Simulation summary

When the band of the torsion of OH bonded to Si (one mode per cell) at the reacting site after the step O-MoCl4* + SiH4 → O-MoHCl3* + SiH3Cl (earlier: MoCl5 binds at O-H and loses Cl as HCl) on α-cristobalite SiO2(101) with 4.9 single silanols per nm² (1.6 nm² cell) is calculated with PBEsol (remark: such values missed their lab check in r2SCAN+rVV10; the product may have lower forms), the harmonic wavenumber is 477 cm-1.